Computed values

[DFT (PBEsol)] CO2 [P6222]: energy relative to the P41212 structure = 235.0 meV/atom